SiO2 on Si(001) under 1.5% biaxial tension, Si atom (bonded to 3 Si at 2.30 to 2.36 Å; 0.0 Å from the defect's centre; 0.9 Å into the Si from the interface) at a Si dangling bond (backed by three Si, a centre of the Pb family) (charge 0; spin moment 1 μB; 0.9 Å into the Si from the interface) in a stack by DFT-HSE06 (remark: one small model of the interface) → q_Si (IAO, ground state) -0.08 e